Simulation summary

At the GGA-PBEsol level, magnesium zinc oxide (Mg2ZnO3) (space group P-3m1, #164) shows a volume per atom of 9.5 Å3/atom.
According to GGA-PBEsol, Ge2Si (space group I-4m2, #119) (biaxial ε∥ = +2%, (110) plane) has a volume per atom of 22.5 Å3/atom.
According to GGA-PBEsol, tin hafnium oxide (SnHfO4) (space group P-421m, #113) has a volume per atom of 12.3 Å3/atom.
According to CHGNet 0.3.0 (machine-learned potential), Y3Ni13B2 (space group P6/mmm) (+1.5% biaxial strain in the (0001) plane) has a volume per atom of 13.0 Å3/atom.